Simulation summary

compound	symmetry	functional	result
MgMn₃N	Pm-3m, cubic	DFT (r2SCAN)	density ρ 5.20 g cm⁻³; energy of cohesion 3.52 eV per atom; DOS at the Fermi level 0.575 per eV per atom
NaCeS2	R-3m	DFT (PBE)	magnetization M 0.25 μB per atom